With SG4, we obtain for Ti6Ga2Se in Fm-3m a frequency of the lowest Γ-point optical mode (negative values denote imaginary frequencies) of 95.26 1/cm.